{"formula": "4H-SiC(000-1) slab whose top C atoms each carry one H, after adsorbing 2.0 HCl per nm²", "case": "0.98 nm² cell", "xc": "HSE06//r²SCAN+rVV10", "remark": "a rebuilt layer, which a real surface needn't reach; on the hexagonally stacked one of this polytype's two terraces; r2SCAN+rVV10 missed its lab check on level shifts", "E_VBM − E_vac for the upper half of the slab [eV]": -5.82, "lowest unoccupied state in the upper half of the slab, referenced to the vacuum level [eV]": -2.31}
{"formula": "diamond(100)-(2×1), with one H on each dimer atom, after replacing 1.0 H per nm² by Br", "case": "1.01 nm² cell", "xc": "r²SCAN+rVV10", "remark": "this method missed its lab check on level shifts", "E_VBM − E_vac for the upper half of the slab [eV]": -4.86, "lowest unoccupied state in the upper half of the slab, referenced to the vacuum level [eV]": -1.06}
{"formula": "a rearranged form of amorphous Al2O3 with OH, after adsorbing 1.8 HF per nm²", "case": "1.11 nm² cell", "xc": "HSE06//r²SCAN+rVV10", "remark": "a rebuilt layer, which a real surface needn't reach; one patch of a glass that a learned potential made", "E_VBM − E_vac for the upper half of the slab [eV]": -7.56, "lowest unoccupied state in the upper half of the slab, referenced to the vacuum level [eV]": -1.79}